Calculations on SiGe (F-43m) with Ga on 6.25% of the Ge sites (1.5×10²¹ cm⁻³) (ordered alloy, periodic array of neutral dopants, at the undoped r2SCAN lattice, site symmetry -43m) with DFT (r2SCAN) (remark: not checked against measurements) yield an avg. NN bond length at the Ga atom of 2.389 Å, a magnitude of the Ga off-centring from the lattice site of 0.00 Å and an avg. NN bond length of the replaced host atom (undoped) of 2.402 Å.